First-principles data

At the PBE+D4 level, rhombohedral antimony shows a density of states within about 0.4 eV of the Fermi level of 0.215 states/eV per atom. At the PBEsol level, NaCu<sub>4</sub>S<sub>4</sub> (P-3m1) shows a density of states within about 0.4 eV of the Fermi level of 0.261 states/eV per atom. At the r2SCAN level, Au substituting for Pt (next to 2 Pd, 2 Pt and 6 Si) in Pt2PdNiSi4 (Pm) (25% Au) shows a density of states within about 0.4 eV of the Fermi level of 0.283 states/eV per atom. At the optB88-vdW level, Fe4Mn3Pt (P4/mmm) shows a density of states within about 0.4 eV of the Fermi level of 1.392 states/eV per atom, a spin polarisation near the Fermi level of 18.88 % and a largest spin moment on one atom of 2.101 μB. According to LAK, the Nb<sub>Ta</sub> defect in TaWCN (Pmm2) (with 12.5% niobium) has a density of states within about 0.4 eV of the Fermi level of 0.080 states/eV per atom. According to r²SCAN+SOC, the Ge<sub>Sb</sub> defect in magnesium silver antimonide (F-43m) (1 of 8 replaced) has a density of states within about 0.4 eV of the Fermi level of 0.134 states/eV per atom. At the PBE level, tungsten mononitride(10-10) (P6<sub>3</sub>mc) (film thickness 7.5 Å) shows a density of states within about 0.4 eV of the Fermi level of 0.566 states/eV per atom. According to r²SCAN+D3(BJ)-ATM, the Ge<sub>C</sub><sup>×</sup> defect (site 2 of 2) in Si<sub>2</sub>CGe (P3m1) (32-atom host supercell) has a density of states within about 0.4 eV of the Fermi level of 0.102 states/eV per atom. At the PBE level, the V<sub>N</sub><sup>×</sup> defect in Ti<sub>4</sub>C<sub>3</sub>N (Pm-3m) (32-atom host supercell) shows a density of states within about 0.4 eV of the Fermi level of 0.262 states/eV per atom. According to r2SCAN, the V<sub>As</sub><sup>×</sup> defect (site 4 of 4) in In<sub>5</sub>NAs<sub>4</sub> (Cm) (30-atom host supercell) has a density of states within about 0.4 eV of the Fermi level of 0.108 states/eV per atom. At the r2SCAN level, the Fe<sub>Re</sub> defect in ThReB<sub>4</sub> (Cmmm) (1 of 4 replaced) shows a density of states within about 0.4 eV of the Fermi level of 0.238 states/eV per atom, a spin polarisation near the Fermi level of -6.42 %, a net spin moment of the cell of 2.666 μB and a largest spin moment on one atom of 2.555 μB. According to PW91, Au<sub>3</sub>Ag<sub>4</sub>In<sub>5</sub> (Cm) has a density of states within about 0.4 eV of the Fermi level of 0.293 states/eV per atom. At the PBEsol level, the V<sub>N</sub><sup>×</sup> defect (next to 6 Hf) in Hf<sub>6</sub>ZrInN<sub>8</sub> (I4/mmm) (32-atom host supercell) shows a density of states within about 0.4 eV of the Fermi level of 0.312 states/eV per atom. At the PBE level, the V<sub>Bi</sub><sup>×</sup> defect in maldonite (Au<sub>2</sub>Bi) (24-atom host supercell) (remark: doubtful) shows a density of states within about 0.4 eV of the Fermi level of 0.334 states/eV per atom. According to PBEsol, the V<sub>Pd</sub><sup>×</sup> defect in palladium(II) selenide (P-3m1) (36-atom host supercell) has a density of states within about 0.4 eV of the Fermi level of 0.550 states/eV per atom. At the LDA level, CuInSnO<sub>4</sub> (Imma) shows a density of states within about 0.4 eV of the Fermi level of 0.202 states/eV per atom, a spin polarisation near the Fermi level of -51.90 % and a largest spin moment on one atom of 0.208 μB. At the r2SCAN level, the B<sub>C</sub> defect in Hf<sub>4</sub>C<sub>3</sub>N (Pm-3m) (1 of 12 replaced) (remark: doubtful: the k-mesh, or the interpolation on it, may be too coarse) shows a density of states within about 0.4 eV of the Fermi level of 0.177 states/eV per atom. At the MS2 level, Pt2GeSi (Pmc21) (under +1% of biaxial strain in the (001) plane (on the ordered crystal's own axes)) shows a density of states within about 0.4 eV of the Fermi level of 0.253 states/eV per atom. According to rev-vdW-DF2, titanium-site vanadium in TiPtS<sub>2</sub>Se<sub>2</sub> (P-3m1) (1 of 4 replaced) has a density of states within about 0.4 eV of the Fermi level of 0.412 states/eV per atom, a spin polarisation near the Fermi level of 34.52 %, a net spin moment of the cell of 1.74 μB and a largest spin moment on one atom of 1.481 μB. At the optB88-vdW level, the Cu<sub>i</sub><sup>×</sup> defect in PtCuAl<sub>4</sub> (R-3m) (24-atom host supercell) shows a density of states within about 0.4 eV of the Fermi level of 0.318 states/eV per atom. According to LDA, the Ir<sub>i</sub><sup>×</sup> defect in Mo<sub>3</sub>IrCuAl<sub>3</sub> (P3m1) (32-atom host supercell) has a density of states within about 0.4 eV of the Fermi level of 0.599 states/eV per atom. At the rSCAN level, a neutral Rh vacancy in RhCoAl2 (P4/mmm) (32-atom cell) shows a density of states within about 0.4 eV of the Fermi level of 0.315 states/eV per atom, a spin polarisation near the Fermi level of 27.14 %, a net spin moment of the cell of 3.297 μB and a largest spin moment on one atom of 0.705 μB. According to r2SCAN, Mg substituting for Ag (next to 2 Ag, 6 Mo and 4 Pt) in WMo3Pt2Ag2 (Pm) (25% Mg) has a density of states within about 0.4 eV of the Fermi level of 0.748 states/eV per atom. At the BLYP level, Hf<sub>2</sub>TiC<sub>3</sub> (I4/mmm) shows a density of states within about 0.4 eV of the Fermi level of 0.144 states/eV per atom. According to rev-vdW-DF2, 1T-titanium ditelluride (P-3m1) has a density of states within about 0.4 eV of the Fermi level of 0.551 states/eV per atom. According to r²SCAN+rVV10+SOC, Zr<sub>3</sub>TiGe<sub>4</sub>Si<sub>4</sub> (C222) has a density of states within about 0.4 eV of the Fermi level of 0.323 states/eV per atom. According to PBE, the As<sub>Si</sub> defect in alpha-tungsten disilicide (1 of 18 replaced) has a density of states within about 0.4 eV of the Fermi level of 0.163 states/eV per atom. According to r2SCAN, V substituting for Zr (site 1 of 2) in HfNbZr2Ti2N6 (Pm) (1 in 4) has a density of states within about 0.4 eV of the Fermi level of 0.396 states/eV per atom, a spin polarisation near the Fermi level of 1.59 %, a net spin moment of the cell of 1.383 μB and a largest spin moment on one atom of 1.461 μB. According to PBEsol, L12 AuCu3 (Pm-3m) has a density of states within about 0.4 eV of the Fermi level of 0.289 states/eV per atom. According to LDA, gold has a density of states within about 0.4 eV of the Fermi level of 0.315 states/eV per atom. At the r2SCAN level, the He<sub>i</sub><sup>×</sup> defect in Sc<sub>4</sub>Ir<sub>7</sub>Si<sub>6</sub> (Im-3m) (34-atom host supercell) shows a density of states within about 0.4 eV of the Fermi level of 0.372 states/eV per atom. According to PBEsol, Ga<sub>2</sub>Al<sub>2</sub>N<sub>2</sub>AsP (P2) (remark: doubtful) has a density of states within about 0.4 eV of the Fermi level of 0.085 states/eV per atom.